Calculations on the reaction B-N + CH3OH → B-OCH3 + H-N of one molecule with one B-N bond in non-crystalline SiBCN with 8 atom % H (represented by Si28B24N54C8H10) (at one 1.43 Å bond picked as typical, with the attacked B bonded to 2 N and 1 C, and the leaving N to 2 B and 1 Si at angles of 107° and 120° to the bond, at the transition state) with r2SCAN+rVV10 (remark: the glass is a bond-switching model; other bonds change too; the highest of 2 saddles; the H passes by way of another atom; the attacked bond doesn't fully break) yield a Bader charge of the attacked B of 2.19 e, a Bader charge of the leaving N of -2.12 e, a Bader charge of the molecule's O of -1.39 e and a Bader charge of the transferred H of 0.49 e.
Calculations on the reaction B-N + H2S → B-SH + H-N of one molecule with one B-N bond in trigonally bonded (sp²) a-BN (at the transition state for one representative 1.42 Å B–N bond, attacked B coordinated by 3 N, leaving N by 3 B at 102° and 115° to that bond) with r2SCAN+rVV10 (remark: the glass is a bond-switching model; the attacked bond doesn't fully break) yield a Bader charge of the attacked B of 2.17 e, a Bader charge of the leaving N of -2.17 e, a Bader charge of the molecule's S of -0.27 e and a Bader charge of the transferred H of 0.35 e.